Computed values

Formula & Symmetry & System & Functional & Result \\
\hline
AgInSeS & I212121 & - & HSE & complexity factor of the holes in HSE06 1.1; hole mass in HSE06, in the lightest direction 0.47 mₑ; hole mass in HSE06, in the heaviest direction 0.93 mₑ; least vertical distance from the holes' band to the next, near its edge, in HSE06 0.06 eV; assured complexity factor of the holes in HSE06 1.1; assured density-of-states mass of the holes in HSE06 0.76 mₑ \\
Ba4Hf3O10 & I4/mmm & - & DD-RSH-CAM with spin-orbit coupling & calculated excess of the least direct gap over the band gap by DD-RSH-CAM 0.12 eV \\
Ti4Zn2O & Fd-3m & - & r²SCAN & ratio of the second-greatest to the greatest of the three principal plasma energies 1; share of sunlight that a flat surface absorbs 44 %; transmittance of daylight through a film 10 nm thick 20 %; plasmonic quality −ε1/ε2 at 633 nm 0.00; reflectance at 633 nm 52 %; contrast of the reflectance between polarisations at 633 nm 0 points \\
Ti3ON & R3c & - & r2SCAN+rVV10 & formation energy -2.0 eV/atom \\
TiWNi6 & P-6m2 & - & G₀W₀@r2SCAN & lifetime of electrons at 2 eV by G0W0 5.2 fs; inelastic mean free path of electrons at 2 eV by G0W0 1.2 nm; inelastic mean free path of electrons at 5 eV by G0W0 1.1 nm; lifetime of holes at 2 eV by G0W0 5.3 fs; inelastic mean free path of holes at 2 eV by G0W0 0.7 nm \\
MgPb2Bi2 & Cmc21 & - & r2SCAN+rVV10 & density 8.92 g/cm³; energy above competing phases 38 meV/atom; cohesive energy 2.69 eV/atom; states at Fermi level 0.10 per eV per atom \\
Tl6TeS2 & P31m & - & vdW-DF-cx & density 8.66 g/cm³; energy above competing phases 9 meV/atom \\
ullmannite-type BiIrSe & - & - & r2SCAN+rVV10 with the gap of HSE06, with independent particles & film's extinction coefficient k at 193 nm 2.38; film's refractive index n at 193 nm 1.80 \\
MgZr2Ga2 & P4/mbm & - & r²SCAN & bulk modulus 105 GPa \\
CuBe2GaTe4 & I-4 & - & r2SCANh & formation energy -0.4 eV/atom \\
RbK2Au3P2 & R-3m & - & AMSET without the carriers' screening of phonons (r2SCAN's bands fitted to HSE06's, with spin-orbit coupling) & share of polar phonons in the pure crystal's scattering of holes at 600 K 90 %; ratio of the best axis's peak power factor with holes at 600 K by AMSET to the worst axis's at that doping 1.5; peak power factor with holes at 600 K by AMSET along the best axis 11.5 μW/(cm K²); conductivity with 10¹⁹ holes per cm³ at 600 K by AMSET 12 S/cm; mobility with 10¹⁹ holes per cm³ at 600 K by AMSET 8 cm²/(V s) \\
Ag2GaBSe4 & I-4 & (121) facet & r2SCAN+rVV10 & surface energy 0.6 J/m2 \\
Na2TeO3 (sodium tellurate(IV)) & P-3 & - & r2SCAN with the gap of HSE06, with independent particles & film's extinction coefficient k at 532 nm 0.00; film's refractive index n at 532 nm 1.83 \\
chalcopyrite In0.5Ga0.5P & I-42d & - & MPB, on r2SCAN with the gap of HSE06 & least pitch of two waveguides at 1550 nm 1189 nm \\
ternary skutterudite Ge3Ir2S3 & R-3 & - & HSE & calculated band gap 1.6 eV \\
Y5Hf3N8 & R-3m & - & r2SCAN, harmonic & top of the phonon spectrum by r2SCAN 613 cm⁻¹; lowest phonon among the waves that double the cell (negative if imaginary) by r2SCAN 86 cm⁻¹; ratio of the lowest phonon gap's upper edge to its lower by r2SCAN (1 if there is no gap) 1.31 \\
WMn2B4 & Immm & (112) surface & r²SCAN & work function 4.8 eV \\
LaCu2Ga2 & I4/mmm & pair: Cu Ga & a learned potential, in random cells that it relaxed and DFT didn't & ordering energy by a learned potential, in cells that it relaxed and DFT didn't 53 meV per atom \\
Zr3Nb2Ge3 & P63/mcm & - & r²SCAN & phonon-limited resistivity at 300 K along the best direction in r2SCAN 33.00 μΩ cm \\
Zn2GeSiN4 & Pmn21 & - & r²SCAN & density 5.54 g/cm³; energy above competing phases 40 meV/atom; cohesive energy 4.44 eV/atom \\
LiGaPo2 & I-42d & - & Boltzmann equation in r2SCAN+rVV10 & share of the lattice thermal conductivity that is tunnelling between modes at 300 K by the Boltzmann equation in r2SCAN 3.06 %; ratio of the best direction's lattice thermal conductivity to the worst's at 300 K by the Boltzmann equation in r2SCAN 1.13; lattice thermal conductivity in its worst direction at 300 K by the Boltzmann equation in r2SCAN 1.86 W/(m K); mean width of the phonons, as a share of their frequency, at 300 K by the Boltzmann equation in r2SCAN 1.84 %; mean lattice thermal conductivity in r2SCAN with dispersion forces at 300 K 1.94 W/(m K) \\
WRu3 & P-6m2 & - & r2SCAN+rVV10 & volume 14 Å³/atom \\
Ca3ZnO4 & Cm & - & HSE & calculated band gap 3.8 eV \\
TiSn(BO3)2 & R-3 & - & HSE & formation energy -2.4 eV/atom \\